compound  space group  system  functional  result
Rb2Se2O7  C2/c  (100) surface  r2SCAN  surface formation energy 0.1 J/m2
YSi2  P6/mmm  (21-30) surface  r2SCAN  surface formation energy 0.6 J/m2
NH4ZnF3  P-4m2  (110) face  r2SCAN+rVV10  IP 7.9 eV
CaCo2O4  P2/m  -  DD-r2SCANH  theoretical bandgap energy 4.0 eV
Sn2GeTe3  P31  -  HSE06  theoretical minimum direct band gap 0.72 eV
Cs2ZnSnTe4  C2/c  temperature: 300  r2SCAN+rVV10  c-axis lattice thermal conductivity at 300 K from the Boltzmann transport equation with r2SCAN 0.20 W/(m·K)
CaAl3NOF12  R3m  -  r2SCAN+rVV10  modulus of rigidity 33 GPa; Young's modulus 80 GPa
NiSn2  Fm-3m  (211) face, spin polarization neglected  r2SCAN  workfunction 4.5 eV
Ba2Sr2NiCrOs2O12  R-3m  -  r2SCAN  ΔE_f -2.2 eV/atom
MgTi10WO24  Immm  gap: HSE06, wavelength: 223, period: 90, width: 27, height: 135  Meep, on r2SCAN with the gap of HSE06  wire-grid polarization extinction ratio (PER) at 223 nm 48.5 dB; wire grid polariser transmission at 223 nm 42 %
MgH2  P42/mnm  temperature: 300  Boltzmann equation in PET-MAD, on a structure that the potential relaxed and DFT didn't  relative coherence contribution to the lattice thermal conductivity at 300 K (BTE, machine-learned potential) 0.30 %; Γ_4ph/Γ_total of heat-carrying modes (300 K, BTE, ML potential) 7.6 %; mean free path above which phonons carry half of the heat at 300 K (Boltzmann transport, machine-learned potential) 38.8 nm; MLIP lattice thermal conductivity in the a direction at 300 K from the phonon BTE 32.29 W/(m·K); MLIP-BTE κ_l ∥ b at 300 K 32.29 W/(m·K); lattice thermal conductivity along the c axis at 300 K (BTE, MLIP) 45.03 W/(m·K)
CaSi(BO3)2  R-3  -  r2SCAN  high-frequency dielectric constant 2.97; lowest optical phonon frequency ω_opt(Γ) 196 1/cm; maximum phonon frequency ω_max at Γ (with NAC) 1441 1/cm